DFT results

| crystal | symmetry | system | method | remark | ¹¹⁹Sn isotropic hyperfine parameter [MHz] | anisotropic part (A∥ − a)/2 of the ¹¹⁹Sn hyperfine interaction [MHz] |
|---|---|---|---|---|---|---|
| rutile SnO2 | P42/mnm | Sb–vacancy defect pair (Sb_Sn–V_Sn), charge -2, spin 1/2, about C1 symmetry, nucleus: Sn with 6 O at 2.06 to 2.07 Å, 3.56 Å from the atom with the most spin | DD-PBE0 on HSE06 geometries | not fully relaxed; the isotropic part lacks core polarization | 23.4 | -0.86 |